Relaxed structures from a DFT study of interstitial Ru inside the layer in free-standing monolayer 2H-WS2

They can include metastable forms and reference structures, such as a clean host or a free molecule. Learned potentials proposed many of the starting structures, and made any amorphous part.

A slab (RuS72W36), relaxed in HSE06:
109
Lattice="18.9535 0 0 -9.4768 16.4142 0 0 0 19" pbc="T T F"
S 0 2.19 7.528
S 3.171 1.761 7.838
S 6.313 1.836 7.804
S 9.477 1.846 7.79
S 12.641 1.836 7.804
S 15.783 1.762 7.838
S -1.615 4.648 7.776
S 1.616 4.647 7.776
S 4.755 4.571 7.814
S 7.906 4.588 7.826
S 11.049 4.589 7.826
S 14.2 4.571 7.814
S -3.18 7.321 7.815
S 0 7.333 7.787
S 3.181 7.321 7.815
S -1.588 10.035 7.807
S 1.589 10.035 7.807
S -3.167 12.755 7.832
S 0 12.757 7.788
S 3.168 12.755 7.832
S -1.58 15.498 7.782
S 1.58 15.498 7.782
S 6.347 7.326 7.866
S 9.477 7.338 7.894
S 12.607 7.326 7.866
S -4.76 10.031 7.871
S 4.761 10.031 7.871
S -6.324 12.745 7.943
S 6.324 12.745 7.942
S -4.756 15.479 7.888
S 4.756 15.479 7.888
S 7.944 10.083 7.975
S 11.009 10.083 7.975
S -7.867 15.407 8.055
S 7.867 15.407 8.055
S 9.477 12.852 8.176
Ru 0 0.374 9.018
W 9.477 0.007 9.335
W -1.562 2.799 9.286
W 1.562 2.799 9.286
W 0 5.513 9.333
W 6.353 0.007 9.362
W 12.601 0.007 9.362
W 4.735 2.743 9.369
W 7.9 2.746 9.36
W 11.054 2.746 9.36
W 14.219 2.744 9.369
W -3.174 5.498 9.365
W 3.174 5.498 9.365
W 6.322 5.476 9.392
W 9.477 5.479 9.406
W 12.632 5.476 9.392
W -4.732 8.199 9.409
W -1.577 8.215 9.364
W 1.578 8.215 9.364
W 4.733 8.199 9.409
W -3.139 10.932 9.395
W 0 10.94 9.358
W 3.139 10.932 9.395
W -1.562 13.675 9.354
W 1.562 13.675 9.354
W 7.898 8.213 9.471
W 11.056 8.213 9.471
W -6.285 10.913 9.493
W 6.286 10.913 9.493
W -4.686 13.64 9.454
W 4.686 13.64 9.454
W -6.277 16.388 9.499
W 6.277 16.388 9.499
W 9.477 10.964 9.599
W -7.699 13.606 9.703
W 7.699 13.606 9.703
W 9.477 15.397 10.745
S 0 1.842 10.803
S 6.326 1.835 10.919
S 9.477 1.822 10.907
S 12.628 1.835 10.918
S 3.127 1.879 10.923
S 15.827 1.879 10.923
S 7.896 4.546 10.944
S 11.059 4.546 10.944
S -1.573 4.584 10.887
S 1.574 4.584 10.887
S 4.733 4.559 10.933
S 14.221 4.559 10.933
S -3.136 7.292 10.942
S 0 7.301 10.918
S 3.137 7.292 10.942
S -1.554 10.022 10.934
S 1.554 10.022 10.934
S 0 12.764 10.915
S -1.545 15.507 10.907
S 1.545 15.507 10.906
S 6.296 7.271 10.982
S 9.477 7.267 11.008
S 12.658 7.271 10.982
S -4.669 9.984 10.99
S 4.669 9.984 10.99
S -3.071 12.748 10.961
S 3.072 12.748 10.961
S -4.593 15.507 10.97
S 4.593 15.507 10.97
S 7.86 9.997 11.081
S 11.094 9.997 11.081
S -6.102 12.632 11.129
S 6.102 12.632 11.129
S 9.477 12.811 11.231
S -7.314 15.279 11.472
S 7.314 15.279 11.472

A slab (RuS72W36, charge -1, net moment 1 μB), relaxed in HSE06:
109
Lattice="18.9535 0 0 -9.4768 16.4142 0 0 0 19" pbc="T T F"
S 0.001 2.243 7.5
S 6.323 1.834 7.844
S 9.483 1.845 7.842
S -1.616 4.665 7.806
S 1.621 4.667 7.801
S 0.004 7.344 7.83
S 0.007 12.757 7.843
S -1.57 15.497 7.832
S 1.583 15.497 7.84
S 3.178 1.761 7.863
S 12.641 1.832 7.856
S 15.781 1.758 7.876
S 4.761 4.578 7.851
S 7.912 4.591 7.875
S 11.052 4.589 7.879
S 14.2 4.575 7.86
S -3.176 7.327 7.862
S 3.184 7.33 7.861
S 6.35 7.331 7.915
S 9.48 7.342 7.946
S 12.611 7.328 7.916
S -4.75 10.03 7.918
S -1.58 10.037 7.856
S 1.591 10.039 7.86
S 4.757 10.033 7.925
S -3.152 12.751 7.878
S 3.163 12.752 7.89
S -4.74 15.471 7.918
S 4.749 15.471 7.935
S 7.94 10.087 8.026
S 11.017 10.086 8.023
S -6.299 12.735 7.97
S 6.303 12.737 7.983
S -7.865 15.408 8.097
S 7.869 15.409 8.109
S 9.477 12.855 8.219
Ru 0.004 0.432 8.981
W -1.556 2.811 9.299
W 1.563 2.811 9.293
W 6.356 0.004 9.404
W 9.481 0.008 9.389
W 12.605 0.004 9.418
W 4.738 2.745 9.398
W 7.903 2.746 9.407
W 11.058 2.746 9.414
W 14.223 2.745 9.411
W -3.169 5.502 9.407
W 0.004 5.519 9.366
W 3.177 5.502 9.401
W 6.324 5.478 9.436
W 12.637 5.478 9.442
W -1.572 8.217 9.412
W 1.58 8.217 9.413
W -3.13 10.931 9.444
W 0.004 10.94 9.413
W -1.555 13.675 9.406
W 1.563 13.675 9.413
W 9.481 5.482 9.457
W -4.726 8.201 9.458
W 4.733 8.2 9.46
W 7.9 8.217 9.522
W 11.061 8.217 9.52
W -6.27 10.917 9.538
W 3.137 10.931 9.452
W 6.277 10.917 9.547
W -4.674 13.635 9.494
W 4.68 13.634 9.51
W -6.261 16.383 9.52
W 6.268 16.383 9.537
W 9.48 10.971 9.642
W -7.667 13.588 9.729
W 7.672 13.587 9.739
W 9.481 15.393 10.658
S 0.006 1.839 10.825
S 3.121 1.877 10.939
S -1.564 4.577 10.917
S 1.574 4.576 10.913
S 6.321 1.836 10.956
S 9.478 1.825 10.958
S 12.638 1.838 10.968
S 15.843 1.879 10.951
S 7.896 4.547 10.99
S 11.063 4.549 10.994
S 4.731 4.555 10.969
S 14.23 4.559 10.977
S -3.13 7.29 10.989
S 0.003 7.296 10.962
S 3.137 7.286 10.988
S 6.298 7.27 11.03
S 12.663 7.274 11.031
S -4.662 9.985 11.038
S -1.55 10.02 10.986
S 1.554 10.018 10.989
S 4.669 9.981 11.045
S -3.066 12.748 11.009
S 3.07 12.746 11.02
S 0.001 12.763 10.971
S -4.599 15.506 11.008
S -1.547 15.509 10.956
S 1.548 15.509 10.964
S 4.606 15.506 11.025
S 9.481 7.272 11.057
S 7.864 10.004 11.128
S 11.1 10.006 11.125
S -6.086 12.637 11.178
S 6.095 12.634 11.191
S 9.483 12.819 11.241
S -7.343 15.296 11.487
S 7.355 15.295 11.5

A slab (RuS72W36, charge -1, net moment 1 μB), relaxed in HSE06:
109
Lattice="18.9535 0 0 -9.4768 16.4142 0 0 0 19" pbc="T T F"
S 7.714 15.396 7.63
S 14.2 4.545 7.745
S -3.162 7.296 7.72
S 12.611 7.281 7.724
S -4.739 10.027 7.72
S -1.577 10.032 7.727
S 1.576 10.02 7.744
S 11.037 10.024 7.745
S 6.286 12.721 7.745
S -0.011 12.768 7.743
S 3.138 12.754 7.735
S 4.683 15.497 7.745
S 9.435 1.821 7.786
S 12.616 1.822 7.758
S 15.821 1.851 7.81
S 7.854 4.534 7.806
S 11.023 4.545 7.752
S -1.569 4.559 7.827
S 0.006 7.285 7.771
S 3.154 7.27 7.801
S 6.295 7.26 7.786
S 9.448 7.273 7.752
S 4.724 10.006 7.753
S 7.886 10.014 7.758
S -6.312 12.775 7.827
S -3.164 12.776 7.771
S 9.514 12.775 7.81
S -1.603 15.51 7.801
S 1.551 15.502 7.753
S 6.251 1.819 7.884
S 1.581 4.541 7.898
S 4.701 4.503 7.884
S -4.753 15.513 7.897
S 0.021 1.9 7.978
S -7.82 15.481 7.978
S 3.073 1.774 8.106
W 9.279 16.3 9.212
W 11.039 2.731 9.32
W 14.192 2.733 9.322
W 9.46 5.461 9.325
W 12.615 5.465 9.294
W 15.758 5.503 9.304
W -1.591 8.22 9.293
W 1.57 8.225 9.33
W 4.731 8.211 9.337
W 7.885 8.194 9.32
W 11.041 8.191 9.293
W 14.203 8.2 9.272
W -3.153 10.925 9.293
W -0.003 10.941 9.295
W 3.146 10.938 9.303
W 6.296 10.918 9.311
W 9.464 10.923 9.321
W 12.646 10.895 9.303
W 7.845 13.64 9.304
W -1.568 13.661 9.329
W 1.569 13.669 9.303
W 4.706 13.659 9.296
W 0 16.405 9.336
W 3.127 16.407 9.311
W 6.258 16.387 9.305
W 7.886 2.725 9.381
W -0.007 5.528 9.394
W 3.152 5.507 9.42
W 6.304 5.466 9.382
W -4.692 13.643 9.394
W -3.131 16.39 9.42
W 4.731 2.731 9.503
W -1.616 2.806 9.455
W -7.854 13.611 9.455
W 1.538 2.904 9.65
W -6.192 16.294 9.65
S -3.188 7.325 10.846
S 12.627 7.29 10.84
S -4.727 9.99 10.846
Ru 0.94 0.542 10.945
S 9.493 1.812 10.903
S 12.615 1.817 10.874
S 15.729 1.798 10.901
S 7.908 4.565 10.919
S 11.052 4.559 10.87
S 14.183 4.57 10.862
S -1.671 4.696 10.923
S 6.317 7.314 10.903
S 9.475 7.291 10.87
S -0.031 7.373 10.899
S 3.155 7.366 10.92
S -1.581 10.03 10.853
S 4.72 10.04 10.878
S 7.881 10.015 10.874
S 11.05 9.997 10.861
S 1.569 10.052 10.87
S -6.245 12.618 10.922
S -3.106 12.7 10.898
S 0.013 12.746 10.87
S 6.275 12.738 10.864
S 9.423 12.722 10.901
S 3.143 12.757 10.861
S 7.797 15.444 10.853
S -1.519 15.463 10.919
S 1.578 15.482 10.878
S 4.692 15.479 10.864
S 6.365 1.81 10.993
S 4.75 4.607 10.993
S 3.197 1.845 11.132
S 1.58 4.782 11.058
S -4.545 15.39 11.058
S -0.145 2.443 11.37
S -7.433 15.066 11.37

A slab (RuS72W36, charge -2, net moment 2 μB), relaxed in HSE06:
109
Lattice="18.9535 0 0 -9.4768 16.4142 0 0 0 19" pbc="T T F"
S 0.021 2.245 7.499
S 6.322 1.828 7.843
S 9.481 1.838 7.841
S 4.764 4.578 7.843
S -1.615 4.666 7.791
S 1.628 4.696 7.778
S -3.183 7.323 7.847
S 3.187 7.342 7.846
S -0.001 7.353 7.811
S -1.589 10.037 7.843
S 1.583 10.041 7.847
S -0.005 12.753 7.836
S -1.58 15.491 7.828
S 1.566 15.488 7.841
S 15.8 1.725 7.904
S 3.184 1.76 7.859
S 12.642 1.814 7.864
S 7.911 4.587 7.868
S 11.051 4.579 7.873
S 14.199 4.557 7.853
S 6.349 7.334 7.906
S 9.476 7.34 7.936
S 12.606 7.321 7.905
S -4.755 10.024 7.907
S 4.752 10.041 7.918
S -3.16 12.747 7.871
S 3.151 12.748 7.894
S 4.715 15.444 7.931
S -4.742 15.469 7.921
S 7.931 10.093 8.022
S 11.007 10.086 8.013
S -6.296 12.723 7.958
S 6.293 12.749 7.993
S -7.821 15.376 8.051
S 9.454 12.866 8.228
S 7.911 15.477 8.249
Ru 0.18 0.458 9.009
W -1.521 2.823 9.294
W 1.577 2.852 9.276
W 0.004 5.532 9.346
W 9.466 -0.001 9.387
W 4.739 2.745 9.392
W 7.9 2.744 9.403
W 11.057 2.738 9.411
W 14.228 2.737 9.414
W -3.171 5.498 9.392
W 3.179 5.516 9.387
W 6.324 5.48 9.427
W 9.479 5.479 9.447
W 12.636 5.472 9.432
W -4.731 8.196 9.445
W -1.579 8.217 9.396
W 1.575 8.221 9.397
W 4.732 8.207 9.449
W -3.137 10.926 9.434
W -0.007 10.935 9.403
W 3.123 10.925 9.447
W -1.565 13.669 9.402
W 1.543 13.666 9.413
W -3.123 16.412 9.404
W 3.107 16.393 9.428
W 7.896 8.218 9.512
W 11.057 8.214 9.509
W -6.273 10.909 9.529
W 6.266 10.92 9.547
W -4.679 13.624 9.49
W 4.659 13.624 9.526
W -6.275 16.372 9.516
W 9.472 10.972 9.636
W 6.156 16.35 9.589
W -7.659 13.572 9.717
W 7.65 13.585 9.757
W 9.491 15.378 10.655
S 0.02 1.901 10.812
S 3.112 1.886 10.924
S 15.871 1.884 10.945
S -1.56 4.59 10.903
S 1.578 4.603 10.903
S -0.002 7.301 10.945
S 6.317 1.834 10.952
S 9.473 1.821 10.954
S 12.634 1.831 10.967
S 7.894 4.548 10.981
S 11.063 4.546 10.985
S 4.729 4.56 10.957
S 14.232 4.555 10.969
S -3.134 7.286 10.972
S 3.135 7.295 10.974
S 6.295 7.272 11.019
S 9.478 7.27 11.045
S 12.66 7.269 11.018
S -4.666 9.977 11.028
S -1.559 10.013 10.974
S 1.541 10.011 10.98
S 4.659 9.98 11.04
S -3.074 12.739 11.004
S 3.045 12.727 11.023
S -0.016 12.751 10.967
S -4.607 15.501 11.004
S -1.558 15.5 10.956
S 1.519 15.497 10.966
S 7.86 10.002 11.122
S 11.093 10.001 11.116
S 4.532 15.466 11.082
S -6.088 12.622 11.174
S 6.081 12.626 11.207
S 9.476 12.815 11.235
S -7.344 15.265 11.489
S 7.35 15.316 11.501

A slab (RuS72W36, charge -2), relaxed in HSE06:
109
Lattice="18.9535 0 0 -9.4768 16.4142 0 0 0 19" pbc="T T F"
S 3.215 1.839 7.942
S 6.336 1.836 7.939
S 9.471 1.817 7.945
S 15.849 2.036 7.921
S 1.617 4.598 7.945
S 4.765 4.584 7.944
S 7.913 4.573 7.946
S 11.068 4.554 7.948
S -1.529 4.707 7.905
S 14.216 4.728 7.879
S 0.021 7.348 7.932
S 3.182 7.323 7.94
S 6.33 7.321 7.943
S 9.476 7.309 7.943
S 12.623 7.341 7.936
S -3.152 7.357 7.934
S -4.741 10.032 7.929
S -1.604 10.026 7.927
S 1.556 10.024 7.933
S 11.06 10.038 7.935
S 4.738 10.062 7.946
S 7.892 10.064 7.947
S -6.273 12.734 7.931
S -3.179 12.737 7.926
S -0.093 12.697 7.925
S 3.05 12.713 7.929
S 9.543 12.754 7.938
S -7.687 15.445 7.884
S 1.299 15.372 7.854
S 4.426 15.383 7.892
S -4.688 15.482 7.928
S -1.661 15.469 7.928
S 8.166 15.451 7.939
S 12.671 1.746 8.025
S 0.086 1.845 7.987
S 6.316 12.843 7.975
W 14.596 0.506 9.5
Ru 16.81 0.471 9.5
W 7.907 2.742 9.5
W 11.058 2.718 9.5
W 1.645 2.768 9.499
W 4.776 2.755 9.5
W -1.499 2.972 9.499
W 14.231 3.032 9.499
W 3.19 5.506 9.5
W 6.338 5.495 9.5
W 9.491 5.483 9.5
W 12.639 5.537 9.499
W -3.139 5.565 9.499
W 0.03 5.555 9.499
W -4.741 8.238 9.499
W -1.573 8.239 9.499
W 1.591 8.229 9.5
W 4.752 8.236 9.5
W 7.903 8.231 9.5
W 11.051 8.23 9.5
W -6.304 10.93 9.499
W -3.173 10.932 9.5
W -0.043 10.908 9.5
W 3.111 10.93 9.5
W 6.312 10.992 9.5
W 9.5 10.95 9.5
W -1.636 13.64 9.5
W 1.431 13.605 9.5
W 4.589 13.62 9.5
W -7.802 13.661 9.5
W -4.715 13.657 9.5
W 7.992 13.662 9.5
W 2.739 16.165 9.5
W -9.142 16.315 9.499
W -6.215 16.393 9.5
W -3.166 16.412 9.5
W -0.122 16.367 9.5
S 12.671 1.746 10.974
S 0.085 1.845 11.012
S 6.316 12.843 11.025
S 3.214 1.839 11.057
S 6.336 1.836 11.061
S 9.471 1.817 11.055
S 15.849 2.036 11.077
S 1.616 4.598 11.054
S 4.765 4.584 11.056
S 7.913 4.573 11.054
S 11.068 4.554 11.052
S -1.529 4.707 11.093
S 14.216 4.728 11.12
S 0.021 7.348 11.066
S 3.182 7.323 11.059
S 6.33 7.321 11.057
S 9.477 7.309 11.057
S 12.623 7.341 11.063
S -3.152 7.357 11.064
S -4.741 10.032 11.069
S -1.604 10.026 11.072
S 1.556 10.024 11.066
S 11.06 10.038 11.064
S 4.738 10.062 11.054
S 7.892 10.064 11.052
S -6.273 12.733 11.068
S -3.179 12.737 11.073
S -0.094 12.697 11.075
S 3.05 12.713 11.071
S 9.543 12.754 11.061
S -7.687 15.445 11.115
S 1.299 15.372 11.146
S 4.426 15.384 11.108
S -4.689 15.482 11.072
S -1.661 15.469 11.072
S 8.166 15.451 11.06

A slab (RuS72W36, charge +2), relaxed in rev-vdW-DF2:
109
Lattice="19.0394 0 0 -9.5197 16.4886 0 0 0 19" pbc="T T F"
S 0 2.193 7.715
S -7.621 15.391 7.712
S 7.621 15.391 7.712
S 3.197 1.846 8.024
S 6.363 1.84 8.019
S 9.52 1.836 8.026
S 12.676 1.84 8.02
S 15.842 1.846 8.026
S -1.61 4.637 8.019
S 1.61 4.637 8.019
S 4.775 4.591 8.02
S 7.939 4.583 8.027
S 11.101 4.583 8.027
S 14.264 4.591 8.021
S -3.178 7.343 8.028
S 0 7.346 8.026
S 3.178 7.343 8.027
S 6.35 7.326 8.027
S 9.52 7.322 8.027
S 12.69 7.326 8.028
S -4.749 10.064 8.027
S -1.583 10.078 8.032
S 1.583 10.078 8.032
S 4.749 10.064 8.027
S 7.932 10.057 8.02
S 11.107 10.057 8.02
S -6.309 12.775 8.018
S -3.157 12.814 8.025
S 0 12.82 8.031
S 3.157 12.815 8.025
S 6.309 12.775 8.018
S 9.52 12.796 8.026
S -4.699 15.564 8.017
S -1.571 15.569 8.026
S 1.571 15.569 8.026
S 4.699 15.564 8.018
W 0 0 8.258
W 6.371 0.007 9.599
W 9.52 0.005 9.606
W 12.669 0.007 9.6
W -1.596 2.789 9.579
W 1.596 2.789 9.578
W 4.775 2.757 9.594
W 7.939 2.753 9.604
W 11.101 2.753 9.605
W 14.264 2.757 9.595
W 0 5.516 9.597
W 3.192 5.513 9.6
W 6.354 5.498 9.605
W 9.52 5.496 9.607
W 12.685 5.498 9.605
W 15.848 5.513 9.601
W -1.588 8.249 9.609
W 1.588 8.249 9.609
W 4.764 8.241 9.607
W 7.935 8.236 9.605
W 11.104 8.236 9.605
W 14.275 8.241 9.607
W -3.169 10.988 9.608
W 0 10.992 9.612
W 3.169 10.988 9.609
W 6.341 10.967 9.6
W 9.52 10.974 9.595
W 12.699 10.968 9.6
W -7.901 13.712 9.578
W -4.742 13.73 9.596
W -1.581 13.739 9.608
W 1.581 13.739 9.608
W 4.742 13.73 9.596
W 7.901 13.712 9.578
W -6.306 16.475 9.577
W 6.306 16.475 9.578
Ru 0 -0.001 10.484
S 3.177 1.834 11.146
S 15.862 1.834 11.147
S 9.52 12.82 11.146
S 6.352 1.838 11.179
S 9.519 1.837 11.185
S 12.687 1.838 11.179
S -1.608 4.606 11.167
S 1.608 4.606 11.167
S 4.769 4.581 11.179
S 7.936 4.581 11.185
S 11.103 4.581 11.185
S 14.271 4.581 11.18
S -3.179 7.334 11.186
S 0 7.335 11.186
S 3.179 7.334 11.186
S 6.351 7.325 11.185
S 9.52 7.324 11.185
S 12.688 7.325 11.186
S -4.757 10.069 11.186
S -1.587 10.076 11.189
S 1.586 10.076 11.189
S 4.757 10.069 11.185
S 7.936 10.068 11.18
S 11.103 10.068 11.18
S -6.334 12.792 11.166
S -3.168 12.821 11.185
S 0 12.824 11.189
S 3.167 12.821 11.185
S 6.334 12.792 11.167
S -4.726 15.578 11.165
S -1.579 15.574 11.184
S 1.579 15.574 11.185
S 4.726 15.578 11.166
S 0 2.094 11.288
S -7.704 15.441 11.286
S 7.705 15.441 11.286

A slab (RuS72W36, charge +1, net moment 1 μB), relaxed in rev-vdW-DF2:
109
Lattice="19.0394 0 0 -9.5197 16.4886 0 0 0 19" pbc="T T F"
S 0.018 2.165 7.711
S -7.633 15.42 7.707
S 7.678 15.425 7.803
S 3.183 1.837 8.013
S 6.351 1.839 7.984
S 9.514 1.834 7.979
S 12.675 1.835 7.972
S 15.841 1.842 7.973
S -1.607 4.634 7.967
S 1.611 4.633 7.98
S 4.768 4.581 7.984
S 7.931 4.579 7.981
S 11.096 4.58 7.971
S 14.263 4.588 7.959
S -3.175 7.346 7.958
S 0.005 7.349 7.966
S 3.18 7.342 7.978
S 6.346 7.323 7.979
S 9.514 7.32 7.971
S 12.687 7.325 7.963
S -4.745 10.066 7.958
S -1.578 10.081 7.968
S 1.588 10.081 7.976
S 4.751 10.067 7.978
S 7.927 10.06 7.972
S 11.105 10.059 7.96
S -6.309 12.78 7.967
S -3.152 12.818 7.966
S 0.005 12.823 7.976
S 3.163 12.818 7.979
S 6.315 12.783 7.98
S 9.516 12.799 7.975
S -4.701 15.567 7.98
S -1.571 15.571 7.978
S 1.574 15.569 7.977
S 4.708 15.566 7.98
W 0.036 0.017 8.465
W -1.604 2.793 9.531
W 14.264 2.76 9.54
W 0.001 5.529 9.545
W 12.684 5.498 9.542
W 15.845 5.523 9.535
W 11.104 8.236 9.542
W 14.277 8.243 9.538
W -1.587 8.253 9.543
W -3.166 10.987 9.543
W 9.522 10.974 9.541
W 12.706 10.961 9.535
W -7.901 13.705 9.532
W -4.731 13.724 9.545
W 6.375 0.003 9.558
W 9.521 0.003 9.557
W 12.667 0.003 9.554
W 15.811 0.003 9.55
W 1.582 2.807 9.559
W 4.769 2.753 9.568
W 7.935 2.751 9.56
W 11.099 2.753 9.552
W 3.189 5.519 9.558
W 6.35 5.497 9.56
W 9.518 5.495 9.553
W 4.763 8.244 9.558
W 7.934 8.236 9.552
W 1.587 8.254 9.554
W 0.002 10.993 9.553
W 3.17 10.989 9.558
W 6.337 10.969 9.555
W -1.577 13.736 9.553
W 1.582 13.739 9.558
W 4.742 13.73 9.556
W 7.908 13.692 9.551
W -6.298 16.454 9.56
Ru 0.07 0.035 10.696
S 3.17 1.83 11.121
S 6.355 1.834 11.14
S 9.521 1.836 11.135
S 12.686 1.842 11.126
S 15.855 1.85 11.102
S -1.619 4.628 11.106
S 1.604 4.636 11.13
S 4.766 4.587 11.14
S 7.938 4.583 11.135
S 11.105 4.585 11.127
S 14.27 4.59 11.117
S -3.18 7.341 11.118
S -0.005 7.346 11.128
S 3.176 7.344 11.136
S 6.351 7.328 11.135
S 9.523 7.325 11.127
S 12.691 7.327 11.118
S -4.752 10.064 11.118
S -1.586 10.076 11.125
S 1.584 10.079 11.134
S 4.754 10.069 11.137
S 7.939 10.066 11.127
S 11.11 10.064 11.118
S -6.32 12.772 11.107
S -3.16 12.811 11.128
S 0.001 12.82 11.134
S 3.164 12.819 11.137
S 6.327 12.787 11.13
S 9.53 12.807 11.102
S -4.702 15.559 11.13
S -1.571 15.567 11.136
S 1.577 15.572 11.137
S 4.717 15.575 11.129
S -0.03 2.176 11.289
S -7.645 15.373 11.293
S 7.707 15.443 11.259

A slab (RuS72W36, net moment 2 μB), relaxed in rev-vdW-DF2:
109
Lattice="19.0394 0 0 -9.5197 16.4886 0 0 0 19" pbc="T T F"
S 0 2.057 7.733
S -7.738 15.46 7.734
S 7.74 15.46 7.734
S 9.52 1.837 7.845
S 7.935 4.581 7.847
S 11.106 4.581 7.847
S -3.175 7.336 7.839
S 0.001 7.336 7.841
S 3.176 7.336 7.84
S 6.351 7.326 7.845
S 9.52 7.327 7.847
S 12.689 7.326 7.845
S -4.754 10.07 7.839
S -1.584 10.077 7.835
S 1.586 10.078 7.835
S 4.755 10.071 7.84
S -3.166 12.82 7.84
S 0.001 12.823 7.835
S 3.167 12.82 7.841
S -1.578 15.571 7.839
S 1.58 15.571 7.84
S 3.168 1.829 7.899
S 6.345 1.837 7.854
S 12.696 1.837 7.854
S 15.871 1.829 7.899
S -1.599 4.604 7.87
S 1.6 4.604 7.87
S 4.764 4.576 7.854
S 14.277 4.575 7.854
S 7.939 10.076 7.855
S 11.101 10.076 7.854
S -6.332 12.802 7.87
S 6.333 12.802 7.871
S 9.52 12.83 7.9
S -4.733 15.571 7.87
S 4.734 15.571 7.871
W 0.001 0 8.784
W 6.375 0.001 9.426
W 9.52 0 9.417
W 12.666 0.001 9.427
W 4.765 2.751 9.441
W 7.936 2.751 9.424
W 11.104 2.751 9.424
W 14.275 2.751 9.442
W -3.187 5.52 9.426
W 0 5.527 9.433
W 3.188 5.52 9.426
W 6.351 5.497 9.424
W 9.52 5.496 9.423
W 12.689 5.497 9.424
W -4.76 8.244 9.417
W 4.761 8.244 9.417
W 7.935 8.24 9.425
W 11.106 8.24 9.424
W -1.586 8.253 9.416
W 1.587 8.253 9.416
W -6.332 10.968 9.426
W -3.165 10.988 9.416
W 0 10.992 9.412
W 3.166 10.988 9.416
W 6.334 10.968 9.427
W 9.52 10.986 9.442
W -4.733 13.725 9.433
W -1.579 13.736 9.416
W 1.58 13.736 9.416
W 4.734 13.725 9.434
W -1.584 2.793 9.469
W 1.584 2.793 9.469
W -7.893 13.72 9.469
W 7.894 13.72 9.47
W -6.308 16.464 9.469
W 6.309 16.464 9.469
Ru 0.001 0 11.029
S 3.182 1.837 11.017
S 6.36 1.834 11.006
S 9.52 1.832 10.997
S 12.68 1.834 11.007
S 15.858 1.837 11.018
S -1.614 4.649 11.012
S 1.614 4.649 11.012
S 4.768 4.59 11.007
S 7.937 4.582 10.999
S 11.104 4.582 11
S 14.272 4.591 11.007
S -3.176 7.348 10.997
S 3.176 7.348 10.998
S 6.347 7.328 10.998
S 9.52 7.324 11
S 12.694 7.328 10.997
S 0 7.355 11.001
S -4.744 10.064 10.997
S -1.581 10.079 10.992
S 1.582 10.079 10.992
S 4.745 10.064 10.998
S 7.929 10.064 11.007
S 11.112 10.064 11.007
S -6.3 12.766 11.012
S -3.15 12.811 11.001
S 0 12.819 10.992
S 3.15 12.811 11.002
S 6.302 12.767 11.013
S 9.52 12.815 11.018
S -4.686 15.562 11.012
S -1.568 15.565 10.997
S 1.569 15.565 10.998
S 4.688 15.562 11.013
S 0 2.22 11.266
S -7.597 15.379 11.266
S 7.599 15.379 11.267

A slab (RuS72W36, charge -1, net moment 1 μB), relaxed in rev-vdW-DF2:
109
Lattice="19.0394 0 0 -9.5197 16.4886 0 0 0 19" pbc="T T F"
S -0.001 2.232 7.491
S 6.347 1.843 7.832
S 12.692 1.843 7.832
S 9.52 1.854 7.822
S 4.776 4.597 7.844
S 14.263 4.597 7.845
S -1.624 4.669 7.802
S 1.623 4.669 7.802
S 0 7.363 7.824
S -1.593 10.075 7.846
S 1.593 10.075 7.846
S 0 12.807 7.825
S -1.581 15.563 7.814
S 1.581 15.563 7.814
S 3.19 1.771 7.855
S 15.848 1.772 7.855
S 7.941 4.614 7.86
S 11.098 4.614 7.86
S -3.192 7.354 7.854
S 3.192 7.354 7.853
S 6.374 7.365 7.902
S 9.52 7.379 7.93
S 12.665 7.365 7.902
S -4.776 10.075 7.909
S 4.776 10.075 7.908
S -3.173 12.804 7.867
S 3.173 12.805 7.866
S -4.755 15.538 7.901
S 4.755 15.539 7.901
S 7.975 10.138 8.009
S 11.064 10.138 8.009
S -6.333 12.797 7.958
S 6.334 12.798 7.958
S -7.88 15.478 8.057
S 7.88 15.48 8.056
S 9.52 12.929 8.197
Ru 0.001 0.389 8.97
W -1.568 2.802 9.312
W 1.567 2.802 9.311
W 6.386 0.003 9.406
W 9.52 0.006 9.385
W 12.653 0.003 9.407
W 4.759 2.755 9.408
W 7.936 2.759 9.409
W 11.103 2.759 9.409
W 14.28 2.756 9.409
W -3.185 5.519 9.416
W 0 5.53 9.38
W 3.185 5.519 9.415
W 6.349 5.504 9.442
W 12.69 5.504 9.443
W -1.583 8.247 9.421
W 1.583 8.247 9.421
W 0 10.985 9.416
W -1.565 13.733 9.407
W 1.566 13.733 9.407
W 9.52 5.509 9.457
W -4.751 8.236 9.465
W 4.751 8.236 9.464
W 7.932 8.259 9.522
W 11.107 8.259 9.523
W -6.305 10.972 9.544
W -3.148 10.978 9.451
W 3.149 10.978 9.451
W 6.305 10.973 9.543
W -4.701 13.697 9.5
W 4.701 13.697 9.5
W -6.28 16.457 9.522
W 6.28 16.458 9.52
W 9.52 11.035 9.641
W -7.709 13.666 9.73
W 7.709 13.667 9.73
W 9.521 15.5 10.714
S 0 1.811 10.881
S -1.575 4.581 10.945
S 1.575 4.58 10.945
S 6.352 1.842 10.979
S 9.52 1.831 10.973
S 12.687 1.842 10.979
S 3.138 1.878 10.967
S 15.901 1.877 10.967
S 4.753 4.574 10.996
S 7.93 4.569 11.009
S 11.109 4.569 11.01
S 14.286 4.574 10.997
S -3.149 7.317 11.014
S 0 7.321 10.989
S 3.149 7.317 11.013
S -1.56 10.062 11.009
S 1.56 10.061 11.009
S -3.084 12.805 11.031
S 0 12.819 10.988
S 3.084 12.805 11.031
S -4.613 15.573 11.032
S -1.552 15.576 10.973
S 1.552 15.576 10.974
S 4.614 15.574 11.032
S 6.325 7.307 11.051
S 9.52 7.309 11.074
S 12.714 7.307 11.051
S -4.69 10.031 11.062
S 4.69 10.031 11.061
S 7.898 10.059 11.143
S 11.141 10.059 11.144
S -6.127 12.701 11.201
S 6.128 12.701 11.201
S 9.52 12.898 11.261
S -7.366 15.376 11.509
S 7.367 15.377 11.507
